Computed values

With HSE06 on r2SCAN geometries, we obtain for an In atom (bonded to 6 O at 2.06 to 2.23 Å) in amorphous InGaZnO4 (cooled at 3 K/ps) (defect-free, quenched sample 2) (remark: such values missed their lab check, which had only other elements; a learned potential made the glass; the sign means little, as η is near 1) a quadrupole coupling C_Q of ¹¹⁵In of -178 MHz.

With ωB97M-V//r2SCAN+rVV10, we obtain for atomic H adsorbed on α-cristobalite SiO2(101) with 4.9 OCH3 per nm² (surface coverage 0.61 /nm²) (remark: not checked against measurements; at best metastable, as a reacted form is lower in r2SCAN+rVV10) an adsorption energy (negative if bound) of 0.06 eV and an adsorption energy (against half a free H2 molecule) of 2.41 eV.